skutterudite BaPt4Ge12, Zn_Pt defect, 1 out of 8; HISS; density of states within about 0.4 eV of the Fermi energy: 0.377 states/eV per atom
orthorhombic PtNi3Zn4 in Pmmm, No. 47; HSE; density of states within about 0.4 eV of the Fermi energy: 0.231 states/eV per atom
orthorhombic PtPd4Cu3 in Pmma, No. 51, neutral Pt_Cu defect (site 1 of 3), supercell of 32 atoms; r²SCAN+SOC; density of states within about 0.4 eV of the Fermi energy: 0.869 states/eV per atom
tetragonal Ba2ZnAl7 in P-4m2, No. 115; r²SCAN; density of states within about 0.4 eV of the Fermi energy: 0.281 states/eV per atom
Mn5Si3-type Zr5Si3; rSCAN; density of states within about 0.4 eV of the Fermi energy: 0.481 states/eV per atom
tetragonal La8PtPd5 in I-4, No. 82, neutral Vac_La defect (next to 2 Pd and 1 Pt), supercell of 28 atoms; GGA-PBEsol; density of states within about 0.4 eV of the Fermi energy: 0.918 states/eV per atom
triclinic ordered MoVS2.5Se1.5 in P1, No. 1, Sb_Mo defect (next to 3 S and 3 Se), 1 out of 4; r²SCAN+D3(BJ)-ATM (remark: doubtful: a missing or small moment may come from starting with too little spin, or none); density of states within about 0.4 eV of the Fermi energy: 0.494 states/eV per atom
Ca4In2O in I41/amd, Mg substituting for Ca (13-fold site), 1 in 16; r²SCAN+rVV10; density of states within about 0.4 eV of the Fermi energy: 0.272 states/eV per atom
B2 CoAl in Pm-3m, Hg substituting for Al, 1 in 16; LDA; density of states within about 0.4 eV of the Fermi energy: 0.509 states/eV per atom
trigonal Mg3Y3IrPt2 in P31m, No. 157; mBEEF; density of states within about 0.4 eV of the Fermi energy: 0.643 states/eV per atom
cubic K2HfTaO6 in Fm-3m, No. 225, Cs_K defect, 1 out of 8; r²SCAN+SOC; density of states within about 0.4 eV of the Fermi energy: 0.534 states/eV per atom
triclinic Hf3Ta3NbC7 in P1, No. 1, neutral Nb_Hf defect (site 1 of 3), supercell of 28 atoms; LDA; density of states within about 0.4 eV of the Fermi energy: 0.293 states/eV per atom